{"compound": "SnSi5C6", "space_group": "Cm, No. 8", "system": "under biaxial strain of +1.2% in the (001) plane", "method": "PET-OMAD-S (machine-learned potential)", "energy relative to the unstrained structure [meV atom⁻¹]": 3.787, "average in-plane normal stress (+ tensile, − compressive) [GPa]": 4.426}